DFT results

- unsupported (101) nanosheet comprising 5 cationic layers of t-Hf$_{0.5}$Zr$_{0.5}$O$_2$ (P42/nmc), 3 H$_2$O adsorbed on each side of the slab per 45 Å² cell, Hf and Zr on alternating planes, indexed to a 3.6 × 3.6 × 5.2 Å bulk cell: one-shot HSE06 on r²SCAN+rVV10 orbitals and geometries (remark: the same calculation in r2SCAN+rVV10 missed its lab check; it may have no barrier to the lower form; only metastable) surface energy γ (mean of both faces, relative to the crystal and free H2O at 0 K) 0.0 J/m²
- free-standing (110) slab of polar orthorhombic (Pca21) ZrO$_2$ with 8 cation layers, P ∥ c, 3 × (O → 2 F) per face, 37 Å² cell: LDA on r²SCAN+rVV10 geometries (remark: not checked against measurements; it may have no barrier to the lower form; only metastable) surface energy γ (mean of both faces, relative to the crystal and free HF and H2O at 0 K) -1.1 J/m², excess energy over the bulk monoclinic (P21/c) polymorph and free HF and H$_2$O molecules at 0 K -268.1 meV per cation, magnitude of the vacuum potential step across the slab 0.00 eV